| formula | symmetry | system | functional | remark | result |
|---|---|---|---|---|---|
| isolated neutral Sn–Pt atom pair | - | lowest electronic state found, classical scattering, repulsive part of the potential, Sn projectile on a stationary Pt target, lab-frame energy | scalar-relativistic r2SCAN | not checked against measurements | nuclear stopping cross-section S_n(E) at E = 161 eV 428 eV Å²; nuclear stopping cross-section S_n(E) at E = 483 eV 852 eV Å²; nuclear stopping cross-section S_n(E) at E = 1609 eV 1640 eV Å²; nuclear stopping cross-section S_n(E) at E = 4826 eV 2770 eV Å² |
| gas-phase H2O activation by CuCl through oxidative addition to yield CuH(OH)Cl | - | - | transition-state theory with Eckart tunneling on ωB97M-V//ωB97X-D3(BJ) | this method missed its lab check on rates; needs a change of spin, so may be far slower; may be far slower at low pressure; a path in another spin may be far faster | log_10 P_rxn per collision (triplet PES, T = 100 °C, high-pressure limit) -43.5; log_10 P_rxn per collision (triplet PES, T = 200 °C, high-pressure limit) -34.9; log_10 P_rxn per collision (triplet PES, T = 300 °C, high-pressure limit) -29.2; log_10 P_rxn per collision (triplet PES, T = 400 °C, high-pressure limit) -25.1 |
| a single Pt adatom on TiN(111), with a full layer of O in the places of the next N | - | - | transition-state theory on rev-vdW-DF2 with r2SCAN+rVV10's prefactor | the same calculation in r2SCAN+rVV10 missed its lab check on barriers; the adatom is metastable, as it's lower once it enters or rearranges the surface; an idealized termination | jump rate per path along the easiest diffusion direction at 25 °C 2.5e+08 s⁻¹; jump rate per path along the easiest diffusion direction at 100 °C 2.1e+09 s⁻¹; jump rate per path along the easiest diffusion direction at 250 °C 2.3e+10 s⁻¹; jump rate per path along the easiest diffusion direction at 400 °C 8.8e+10 s⁻¹ |
| first transition state in the aqueous cleavage of the Si-C bond of Si(OH)3-CH2OH (a cluster model of a low-k film, as made or after a plasma) by OH⁻ | - | 3 further explicit waters, etchant at 1 mol/L, associative path; at this point: Si-O forms | ωB97M-V/SMD//B3LYP-D4 | - | Si(central)–C(leaving) Wiberg index 0.75; IAO-derived charge of the silicon center 1.76 e; net atomic charge of the leaving C from IAO population analysis -0.47 e; Wiberg bond index of the forming Si–O bond 0.23 |
| otherwise Cl-passivated Ge(001)-2×1 surface | - | reaction GeH4(g) → GeH3* + H* (dissociative adsorption) at the two atoms of one dimer (bare Ge and bare Ge), cell cross-section 2.56 nm² parallel to the surface | RPBE//r2SCAN+rVV10 | not checked against measurements | adsorption energy prior to reaction, negative for binding -0.13 eV; reaction energy relative to the separated reactants, product at the best site found -1.00 eV |
| gas-phase reaction BH2(OtBu) → BH2 + OtBu | - | - | CCSD(T)//PBE0-D3(BJ) | not checked against measurements | bond strength as the dissociation enthalpy at T = 298 K 589.1 kJ/mol |
| amorphous SiO2 film on amorphous InGaZnO4 | - | O atom (bonded to 2 Ga at 1.84 to 1.85 Å and 1 In at 2.37 Å; 1.9 Å from the defect's centre; 3.8 Å into the amorphous InGaZnO4 from the interface) at a Ga vacancy with added H (charge 0; 2.8 Å into the amorphous InGaZnO4 from the interface) in a stack | PBEsol ΔSCF on HSE06 geometries | atoms' shifts narrowly missed their lab check; one small model of the interface; includes a wider rearrangement of the stack | change in the same atom's O 1s binding energy on introducing the defect -0.83 eV; O 1s core-level shift in the initial-state approximation, with respect to the same atom in the absence of the defect -0.62 eV; core-hole screening contribution to the O 1s shift with respect to the same atom in the absence of the defect -0.21 eV |
| α-PbO2-type (TiO2)_8 cell with Al occupying 2 and Sb occupying 2 of the Ti positions | - | most stable of the configurations tested, unstressed | PBEsol | the same calculation in r2SCAN+rVV10 missed its lab check; these methods wrongly put other TiO2 phases below rutile; the α-PbO2-type cell's phonons weren't tested | E − E_rutile 37.8 meV per formula unit |
| BaIrIn2 | Cmcm, no. 63 | geometry optimized at the r²SCAN level, axis convention a < c < b | PBEsol + Boltzmann transport with a constant mean free path | not checked against measurements | three-axis average of the transverse orbital MR at a field-mean free path product of 100 T nm 2.9 %; three-axis average of the transverse orbital MR at a field-mean free path product of 1000 T nm 64 %; orbital contribution to the longitudinal magnetoresistance at Bλ = 100 T nm, averaged over x, y and z 1.2 %; orbital contribution to the longitudinal magnetoresistance at Bλ = 1000 T nm, averaged over x, y and z 21 % |
| pristine molybdenum (110) substrate | - | O atom (bonded to 3 Mo of the surface) of reacted MeSO3H (split into CH3OS (on Mo), O (on Mo) and OH (on Mo)), surface coverage 0.89 nm⁻² | PBEsol ΔSCF on r2SCAN+rVV10 geometries | not checked against measurements; other products may be lower | core-level O 1s binding-energy shift (relative to O bonded to S in gaseous MeSO3H, after adding the adsorbate-free surface's work function) -3.31 eV |
| dissociation of adsorbed PO into adsorbed O and P on Al-terminated Al3Ti(110) | - | - | harmonic transition-state theory on RPBE//rev-vdW-DF2 | the saddle is mainly another motion than the bond's breaking | log10 k_fwd (s⁻¹) at 200 °C 11.3; log10 k_fwd (s⁻¹) at 300 °C 11.5; log10 k_fwd (s⁻¹) at 400 °C 11.7; log10(k_rev/s⁻¹) at 300 °C, per site at unit coverages -2.5 |
| the gas-phase dissociative ionization e⁻ + VOCl2 → VCl2⁺ + O + 2 e⁻ | - | - | B2GP-PLYP-D3(BJ)//ωB97X-D3(BJ) | not checked against measurements | thermodynamic threshold energy at 0 K 15.22 eV |
| Pd_6 cluster supported on a MoS2 monolayer | - | most stable cluster geometry obtained, surface reaction not included | r2SCAN+rVV10 | this method missed its lab check; this method wrongly makes the bulk metal magnetic | energy per atom relative to the bulk metal 1.49 eV |
| ZrO2 (polar orthorhombic, Pca2_1) co-doped with Y on 3.12% and Sc on 3.12% of cation sites, with charge-compensating vacancies on 1.56% of the O sublattice | - | cell relaxed to zero stress, single Zr30YScO63 SQS, all units switched together through Pbcm, oxygen penetrating the cation planes | r2SCAN | the same calculation in r2SCAN+rVV10 missed its lab check; real films switch at far lower fields | intrinsic coercive field from the maximum slope of the switching path, forward 15.5 MV/cm; intrinsic coercive field from the maximum slope of the switching path, backward 15.1 MV/cm |
| gaseous Mo(CO)4(CNMe) | - | name: tetracarbonyl(methyl isocyanide)molybdenum | r2SCAN-D4//ωB97X-D3(BJ) | not checked against measurements | adiabatic ionization energy 7.60 eV; vertical electron affinity EA_v 1.29 eV; adiabatic electron affinity E_ea 1.68 eV; vertical detachment energy of the anion 2.03 eV |
| the reaction Co(acac)3(g) + 3 Al(CH3)2Cl(g) → CoAl(s) + 1/2 AlCl3(g) + 3/2 AlCl(g) + 21/4 C2H4(g) + 6 CO(g) + 9/2 CH4(g) | - | acac: acetylacetonate | rev-vdW-DF2 | this method missed its lab check, putting depositions too far uphill | electronic energy change of the reaction, ΔE 10.34 eV; reaction free energy at 200 °C with each gas at 1 bar 0.07 eV; reaction free energy at 300 °C with each gas at 1 bar -1.87 eV; reaction free energy at 400 °C with each gas at 1 bar -3.78 eV |